{"compound": "α-cristobalite SiO2(101) surface with 4.9 single silanols/nm²", "system": "etch step (*NH)2(*O)SiF + HF(g) + HF(g) → (*NH)2SiF2 + *OH + HF(g) (HF breaking the Si-O back bond, with a second HF as the proton's relay; NH in place of two of the site's O neighbours), simulation box with 1.63 nm² in-plane area", "method": "rev-vdW-DF2//r2SCAN+rVV10", "remark": "not checked against measurements", "co-adsorption energy of both molecules before reaction (negative if bound) [eV]": -1.34, "reaction energy (from the separated reactants to the separated products) [eV]": 0.03, "reaction energy (from the separated reactants to the separated products, at the best site found) [eV]": -0.17, "reaction energy (from the separated reactants to the adsorbed products, before desorption) [eV]": -0.46}
{"compound": "hydroxylated bixbyite In2O3(111), with 3.4 bridging OH per nm²", "system": "Cl atom (in Cl5Si2; bonded to Si; accepting an H bond from O) of the adsorbed product of the step O-H* + Si2Cl6 → O-Si(SiCl3)Cl2* + HCl (SiCl3 = trichlorosilyl), coverage 0.56 per nm²", "method": "r2SCAN on r2SCAN+rVV10 geometries", "remark": "the product may have lower forms", "Bader charge of Cl (ground state) [e]": -0.75, "Bader charge of Cl (with the core hole, counting its charge) [e]": -0.01, "adsorbate's gain of Bader electrons with the core hole (which overstates the charge transfer)": 0.15}
{"compound": "H_i in a-In-Hf-Zn-O (In:Hf:Zn = 3:1:2)", "system": "averaged over 3 sites with the hydroxyl O coordinated by 2 In and 1 Hf", "method": "HSE06", "remark": "a learned potential made the glass; not checked against measurements", "lowest single-hop barrier (charge +1, the proton moves to another O) [eV]": 0.73}
{"compound": "the gas-phase dissociative electron attachment e⁻ + Co(CO)2(NO)(NH3) → Co(CO)2(NH3) + NO⁻", "method": "CCSD(T)//ωB97X-D3(BJ)", "remark": "not checked against measurements; some of this molecule's thresholds have a large triples correction; spin-contaminated", "thermochemical threshold energy at 0 K [eV]": 2.22}
{"compound": "clean (001)-oriented C54 TiSi2 surface", "system": "C atom (bonded to 3 H, and to Si of the surface) of intact adsorbed CH3, at a coverage of 0.64/nm²", "method": "r2SCAN+rVV10", "remark": "the thin slab distorts; the surface is metastable, as it has a lower form", "shortest bond length C-H [Å]": 1.09, "longest bond length C-H [Å]": 1.12, "bond length C-Si (to the surface) [Å]": 1.95, "height above the adsorbate-free surface's top heavy atom [Å]": 1.9}
{"compound": "gas-phase dissociative ionization e⁻ + LaEt2(NH2) → LaEt(NH2) + C2H5⁺ + 2 e⁻", "method": "ωB97M-V//ωB97X-D3(BJ)", "remark": "not checked against measurements", "thermochemical threshold energy at 0 K [eV]": 10.65}
{"compound": "hydroxylated monoclinic HfO2(-111), with 2.3 terminal OH and 2.3 bridging OH per nm²", "system": "C atom (in C6H14O3V; bonded to H, O and 2 C; one of 2 alike) of the adsorbed product of the step O-H* + VO(OiPr)3 → O-VO(OiPr)2* + iPrOH, coverage 0.76 per nm²", "method": "r2SCAN on r2SCAN+rVV10 geometries", "remark": "the product may have lower forms", "Bader charge of C (ground state) [e]": 0.46, "Bader charge of C (with the core hole, counting its charge) [e]": -0.60, "adsorbate's gain of Bader electrons with the core hole (which overstates the charge transfer)": 0.19, "range of the initial-state C 1s shifts over the like atoms (highest less lowest) [eV]": 0.19}
{"compound": "Ni3Si (nickel silicide)", "space_group": "#221", "system": "Mn interstitial", "method": "optB86b-vdW on r2SCAN geometries", "remark": "not checked against measurements; it pushes an atom of Ni off its site", "solution energy (against bulk Mn) [eV]": 3.62}
{"compound": "the gas-phase reaction CoCp(CO)2 + SiH(OSiH3)3 → CoH(CO)2 + Si(OSiH3)3(cyclo[CHCHCHCHCH])", "system": "second reactant: a molecular model of a hydride; surface modeled: silica", "method": "transition-state theory with Eckart tunneling on PBE0-D3(BJ)//ωB97X-D3(BJ)", "remark": "not checked against measurements; needs a change of spin, so may be far slower; another path, which needs no crossing of spins, may set the rate", "log10 of the rate constant in cm³ molecule⁻¹ s⁻¹ (100 °C, triplet path, high-pressure limit)": -33.5, "log10 of the rate constant in cm³ molecule⁻¹ s⁻¹ (200 °C, triplet path, high-pressure limit)": -29.7, "log10 of the rate constant in cm³ molecule⁻¹ s⁻¹ (300 °C, triplet path, high-pressure limit)": -27.1, "log10 of the rate constant in cm³ molecule⁻¹ s⁻¹ (400 °C, triplet path, high-pressure limit)": -25.3}
{"compound": "amorphous In-Ga-Zn oxide (In:Ga:Zn = 1:4:1)", "system": "H atom (neighbours Ga at 1.57 Å (which has 3 O), Zn at 2.23 Å (2 O); nearest O at 2.60 and 2.63 Å) at an O vacancy holding one H (charge -1; as H on metal; the missing O was bonded to 2 Ga and 1 Zn; nearest metals Zn at 1.6 Å, Ga at 1.7 Å, Ga at 1.9 Å, Ga at 3.2 Å and Ga at 3.2 Å)", "method": "LAK on r2SCAN geometries", "remark": "such values missed their lab check, which had only other elements; a learned potential made the glass; metals trap two of the electrons, and in HSE06 such forms are almost never as stable as charge +1", "quadrupole coupling C_Q of ²H [MHz]": 0.074, "field-gradient asymmetry η": 0.07}
{"compound": "polar Pca2₁ phase of Hf0.25Zr0.75O2 with 6.25 cat.% Mg and compensating vacancies on 3.12% of O sites", "system": "cell and ions relaxed to zero stress, single Zr23Hf7Mg2O62 SQS cell", "method": "r2SCAN+rVV10", "effective coordination number of Mg": 5.2, "mean bond length of Mg [Å]": 2.083, "effective coordination number of Zr": 6.6, "mean bond length of Zr [Å]": 2.137, "effective coordination number of Hf": 6.7, "mean bond length of Hf [Å]": 2.132}
{"compound": "BH2OC(CF3)(CHC(CF3)(O))(ads) → BHOC(CF3)(CHC(CF3)(O))(ads) + H(ads) on Ir(100)", "method": "harmonic transition-state theory on r2SCAN+rVV10//rev-vdW-DF2", "remark": "the same calculation in rev-vdW-DF2 missed its lab check on barriers", "log10 of the backward rate constant in s⁻¹ (300 °C, per site at unit coverages)": -0.3, "log10 of the reaction probability per collision from the gas (300 °C)": 0.0}
{"compound": "initially bare GaAs(110), after adsorbing 11.8 H per nm²", "system": "1.35 nm² cell", "method": "r2SCAN+rVV10", "remark": "a rebuilt layer, which a real surface needn't reach; this method missed its lab check on level shifts", "highest occupied level of the slab's upper half (relative to vacuum) [eV]": -5.41, "lowest unoccupied level of the slab's upper half (relative to vacuum) [eV]": -3.63}
{"compound": "a-In–Ga–Zn–O with cation ratio In:Ga:Zn = 3:1:2", "system": "Zn atom (bonded to 5 O; to 6 O without the defect; 3.45 Å from the defect) at an O vacancy holding one H (charge -1; as H on metal; the missing O was bonded to 1 In and 2 Zn; nearest metals Zn at 1.8 Å, Zn at 2.0 Å, In at 2.1 Å, In at 3.3 Å and Ga at 3.4 Å)", "method": "LAK on r2SCAN geometries", "remark": "such values missed their lab check; a learned potential made the glass; it may ionize in a larger cell; metals trap two of the electrons, and in HSE06 such forms are almost never as stable as charge +1", "quadrupole coupling C_Q of ⁶⁷Zn [MHz]": 15.2}
{"compound": "the transition state in the aqueous oxidation of the Ge-Ge bond of Ge(GeH3)2(OH)-GeH3 (a cluster model of germanium) by H2O2", "system": "3 further explicit waters, etchant at 1 mol/L, one-step oxidation; at this point: 2 Ge-O bonds form, Ge-Ge breaks and O-O breaks", "method": "B3LYP-D4/C-PCM", "Ge-Ge distance (bond to the leaving group) [Å]": 2.543, "magnitude of the imaginary frequency [cm-1]": 497, "Ge-O distance (forming bond) [Å]": 2.082, "angle between the forming bond and the bond to the leaving group [degrees]": 66}
{"compound": "solid Nb(C5H15N2Si)(NtBu)(NMe2)2 (C5H15N2Si has SMILES CN(C)[N-][Si](C)(C)C)", "system": "molecular crystal, space group P21/c, Z = 8 in the primitive cell, hypothetical structure based on the Ta analogue", "method": "r2SCAN+rVV10//rev-vdW-DF2", "remark": "the same calculation in rev-vdW-DF2 missed its lab check on differences between like compounds", "static sublimation energy (no vibrations) [kJ/mol]": 116.9, "sublimation enthalpy at 298 K (estimated as the static energy minus 2RT) [kJ/mol]": 112.0}